DFT results

1. Br-adsorbed Rh(111) (θ = 16.1 Br/nm², initially adsorbate-free surface), 0.75 nm² supercell: r2SCAN+rVV10 (remark: a rebuilt layer, which a real surface needn't reach; from a provisional projection; r2SCAN+rVV10's magnetism here may be an artefact) average back-bond ICOHP to Rh before surface modification (bonds that stay intact, surface Rh that receives 1 added Br) -1.27 eV, back-bond strength as mean ICOHP after modification, intact Rh–Rh bonds of surface Rh bonded to 1 added Br -1.26 eV